Calculations on a single aluminum adatom on copper (111) subjected to 3% in-plane biaxial compression with PBEsol (remark: the same calculation in r2SCAN+rVV10 missed its lab check on metal adatoms) yield an adsorption energy from the free atom (negative if bound) of -3.240 eV.
With r²SCAN+rVV10, we obtain for a single Cu adatom on one layer of pseudomorphic Ru on Pt(111) (remark: this method missed its lab check on metal adatoms; the slab's magnetism may be an artefact; the added element's arrangement is assumed) an adsorption energy from the free atom (negative if bound) of -3.956 eV.
Calculations on isolated Ti_ad on Ag(111) (biaxial tension, ε = 3%) with PBEsol (remark: the same calculation in r2SCAN+rVV10 missed its lab check on metal adatoms) yield an adsorption energy from the free atom (negative if bound) of -3.039 eV.
With r²SCAN+rVV10, we obtain for a H adatom on Au(111) (remark: not checked against measurements) an adsorption energy from the free atom (negative if bound) of -2.152 eV.
Calculations on an isolated Ag atom adsorbed on diamond(111) capped by a full monolayer of H, one per top C atom with rev-vdW-DF2 (remark: the same calculation in r2SCAN+rVV10 missed its lab check on metal adatoms) yield an adsorption energy from the free atom (negative if bound) of -0.292 eV.
With r²SCAN+rVV10, we obtain for an isolated Cr adatom on the bare AlN(10-10) surface (remark: this method missed its lab check on metal adatoms) an adsorption energy from the free atom (negative if bound) of -1.916 eV.
Calculations on a Ni adatom on Rh(110) with r²SCAN+rVV10 (remark: this method missed its lab check on metal adatoms; the slab's magnetism may be an artefact) yield an adsorption energy from the free atom (negative if bound) of -4.455 eV.
With PBEsol, we obtain for a single V adatom on Ta(110) (remark: the same calculation in r2SCAN+rVV10 missed its lab check on metal adatoms) an adsorption energy from the free atom (negative if bound) of -4.989 eV.